| Formula | Space group | Case | Theory | Result |
|---|---|---|---|---|
| orthorhombic CaZnSn (001) surface | Pnma, No. 62 | slab thickness = 7.9 Å | AM05 | DOS near E_F (about ±0.2 eV) 0.207 states/eV per atom |
| hexagonal Nb4AlC2P | P-6m2, No. 187 | - | PBEsol | DOS near E_F (about ±0.2 eV) 0.372 states/eV per atom; VRH shear modulus G 130.7 GPa; Young's modulus (Voigt–Reuss–Hill average) 323.0 GPa; elastic tensor component C11 354.1 GPa; elastic tensor component C12 100.2 GPa; elastic tensor component C13 152.0 GPa |